Task: estimate the rev-vdW-DF2//r²SCAN+rVV10 result for the reaction O-H* + Mo(cht)(CO)3 → O-Mo(CO)3(cht·H)* (Mo(cht)(CO)3 = tricarbonyl(cycloheptatriene)molybdenum) on amorphous HfO2 surface with an OH density of 6.7 nm⁻² (1.19 nm² cell) (remark: not checked against measurements; one patch of a glass that a learned potential made).
Answer: reaction energy with the products still adsorbed and the surface annealed, referenced to the separated reactants -0.37 eV

Q: What does rev-vdW-DF2//r²SCAN+rVV10 give for the reaction HfCp2Me2 → Hf(C5H5)Me2* + C5H5* (HfCp2Me2 = bis(cyclopentadienyl)dimethylhafnium) at a full inhibitor layer of bis(dimethylamino)dimethylsilane (bound by SiMe2(NMe2)2 → SiC6H17N2* + ½ H2; 1.9 per nm²), less one molecule per cell, on bare Ru(0001) (1.57 nm² cell) (remark: not checked against measurements; an unconfirmed saddle)?
A: The ΔE‡ relative to the separated reactants is -0.21 eV and the E_TS − E_IS, with the adsorbed state as initial state (IS) is 1.03 eV.

Task: estimate the optB88-vdW//r²SCAN+rVV10 result for the reaction [C2H3O2]* + Hf(MeCp)2Me2 → Me* + [C2H3O2]Hf(MeCp)2Me* (Hf(MeCp)2Me2 = dimethylbis(methylcyclopentadienyl)hafnium) at a full inhibitor layer of acetic acid (bound by AcOH → C2H3O2* + ½ H2; 7.4 per nm²), less one molecule per cell, on pristine W(110) (1.48 nm² cell) (remark: not checked against measurements; from a constrained structure, not a true saddle; its electronic state is in doubt).
Answer: E_TS − E_IS, with the adsorbed state as initial state (IS) 4.47 eV

Q: What does transition-state theory on optB88-vdW//r²SCAN+rVV10 give for the reaction O-H* + Hf(NMe2)4 → O-Hf(NMe2)3* + HNMe2 (Hf(NMe2)4 = tetrakis(dimethylamido)hafnium) at a full inhibitor layer of octylphosphonic acid (bound by OctPO3H2 + OH* → PC8H18O3* + H2O; 4.1 per nm²), less one molecule per cell, on amorphous SiO2 surface with an OH density of 4.1 nm⁻² (1.45 nm² cell, gas at 10 Pa) (remark: not checked against measurements; an unconfirmed saddle; one patch of a glass that a learned potential made; the reference layer relaxed to a lower form; the separated products may be too high; the slab has a lower form; with estimated vibrations)?
A: The common logarithm of the net per-site reaction rate in s⁻¹ at 150 °C, competition from other reactions ignored is -5.7, the common logarithm of the net per-site reaction rate in s⁻¹ at 250 °C, competition from other reactions ignored is -5.2 and the common logarithm of the net per-site reaction rate in s⁻¹ at 350 °C, competition from other reactions ignored is -4.8.

Task: estimate the rev-vdW-DF2//r²SCAN+rVV10 result for the reaction C4H4N* + H2 → pyrrole + H* at a full inhibitor layer of pyrrole (bound by pyrrole → C4H4N* + ½ H2; 3.9 per nm²) on bare TiN(100) (1.78 nm² cell) (remark: r2SCAN+rVV10 missed its lab check on layers' densities and losses; a lower path may exist; includes a rearrangement of the surface).
Answer: E_TS − E_IS, with the adsorbed state as initial state (IS) 0.89 eV

Task: estimate the HSE06-D3(BJ)//r²SCAN+rVV10 result for the reaction C3H9OSi* + H2 → C3H10OSi + H* at a full inhibitor layer of (dimethylamino)trimethylsilane (bound by SiMe3(NMe2) + H* → SiC3H9* + C2H7N; 2.8 per nm²) on wurtzite CoO(0001) with 5.7 bridging OH per nm² (a model of cobalt's native oxide) (1.40 nm² cell) (remark: r2SCAN+rVV10 missed its lab check on layers' densities and losses).
Answer: ΔE‡ relative to the separated reactants 0.75 eV, highest barrier measured from an on-path minimum 0.70 eV, ΔE, separated reactants → adsorbed products 0.61 eV, ΔE, separated reactants → separated products 1.72 eV and product desorption energy 1.11 eV

Q: What does transition-state theory on rev-vdW-DF2//r²SCAN+rVV10 give for (1-ethyl-1,4-cyclohexadiene)(ethylbenzene)ruthenium adsorbed on a full inhibitor layer of butanethiol (bound by BuSH → C4H9S* + ½ H2; 6.1 per nm²) on pristine Cu(111) (1.48 nm² cell, gas at 10 Pa) (remark: not checked against measurements; with estimated vibrations)?
A: The log10 of the equilibrium fractional coverage by the intact molecule at 250 °C, ignoring reactions is -10.7.

Q: What does transition-state theory on rev-vdW-DF2//r²SCAN+rVV10 give for the reaction C4H11O3Si* + H2 → Si(nBu)(OH)3 + H* at a full inhibitor layer of butyltrihydroxysilane (bound by Si(nBu)(OH)3 + OH* → SiC4H11O3* + H2O; 3.6 per nm²) on amorphous Al2O3 surface with an OH density of 7.2 nm⁻² (1.11 nm² cell, gas at 10 Pa) (remark: r2SCAN+rVV10 missed its lab check on layers' densities and losses; one patch of a glass that a learned potential made; the slab has a lower form)?
A: The common logarithm of the net per-site reaction rate in s⁻¹ at 150 °C, competition from other reactions ignored is -24.7, the common logarithm of the net per-site reaction rate in s⁻¹ at 250 °C, competition from other reactions ignored is -19.6, the common logarithm of the net per-site reaction rate in s⁻¹ at 350 °C, competition from other reactions ignored is -16.2 and the common logarithm of the net per-site reaction rate in s⁻¹ at 450 °C, competition from other reactions ignored is -13.7.